We ran LDA on r2SCAN+rVV10 geometries on an unsupported (111) nanosheet comprising 2 cationic layers of orthorhombic Pbcn-Hf0.5Zr0.5O2 (indexed on a 4.9 × 5.7 × 5.2 Å cell, Hf and Zr in alternate planes, bare) (remark: not checked against measurements) and found that its energy of the crystal that it was cut from relative to the bulk monoclinic (P21/c) phase is 194.4 meV per cation.
When a freestanding (010)-oriented ZrO2 thin film 2 cation layers thick, cut from the ferroelectric orthorhombic Pca2_1 phase (polar axis c, bare) is calculated with r2SCAN+rVV10 (remark: not checked against measurements), the energy of the crystal that it was cut from relative to the bulk monoclinic (P21/c) phase is 34.8 meV per cation.